Calculated properties

Within PBE, neutral Va_B (next to 5 B and 1 C) in rhombohedral B4C (30-atom cell) (remark: doubtful) is found to have a total spin magnetic moment of the cell of 0.363 Bohr magnetons and a largest atomic spin magnetic moment of 0.019 Bohr magnetons.